Simulation summary

beta-AlCo | PBEsol | D_calc: 6.294 g/cm³ | mean NN distance: 2.451 Å | lattice parameter a: 2.830 Å | average Co-site bond length (8 nearest neighbors): 2.451 Å; vs expt.: density 6.1 g/cm³, a = 2.854 Å (β)
Zr2MoSnTe8 in P2/m, #10 | PBE | D_calc: 6.278 g/cm³ | mean NN distance: 2.838 Å | lattice parameter a: 6.694 Å | b-axis length: 8.193 Å | lattice constant c: 6.842 Å | β (conventional cell): 91.60 deg
TiNbN2 in Pmm2, #25 | r²SCAN | D_calc: 6.789 g/cm³ | mean NN distance: 2.179 Å | lattice parameter a: 2.785 Å | b-axis length: 2.921 Å | lattice constant c: 5.074 Å | average Nb-site bond length (6 nearest neighbors): 2.203 Å
Ga3As2Sb in P3m1, #156 | PBEsol | D_calc: 5.402 g/cm³ | mean NN distance: 2.480 Å | lattice parameter a: 4.113 Å | lattice constant c: 10.09 Å | average Ga-site bond length (4 nearest neighbors): 2.521 Å
Ba2Ir2N3F3 in Fmm2 | PBE | D_calc: 6.341 g/cm³ | mean NN distance: 2.237 Å | lattice parameter a: 7.884 Å | lattice constant c: 7.330 Å | average Ir-site bond length (3 nearest neighbors): 1.838 Å
Sc3GaN4 in P-6m2, #187 | PBEsol | D_calc: 4.269 g/cm³ | mean NN distance: 2.097 Å | lattice parameter a: 3.632 Å | lattice constant c: 8.874 Å | average Sc-site bond length (4 nearest neighbors): 2.121 Å
In6P2NAs3 in P31m | PBE | D_calc: 5.302 g/cm³ | mean NN distance: 2.445 Å | lattice parameter a: 7.225 Å | lattice constant c: 6.856 Å | avg. 1NN shell distance (In site): 2.483 Å
PtCoNiAl in P4mm, #99 | PBE | D_calc: 11.18 g/cm³ | mean NN distance: 2.498 Å | lattice parameter a: 2.797 Å | average Pt-site bond length (14 nearest neighbors): 2.770 Å